DFT results

Task: estimate the LAK ΔSCF on r²SCAN geometries result for an added Mg atom (bonded to 4 O at 1.95 to 2.04 Å; 2.9 Å into the monoclinic HfO2(001) from the electrode's outer plane) at Mg on Hf's site (2.9 Å into the monoclinic HfO2(001) from the electrode's outer plane) in a stack of (001)-oriented monoclinic HfO2 between (001)-oriented Ti3AlC electrodes (remark: atoms' shifts narrowly missed their lab check; one small model of the interface; the stack's own moments are left out; the oxide's binding energies are probably too high).
Answer: Mg 2p BE (vs. EF, calibrated to one measured line) 51.08 eV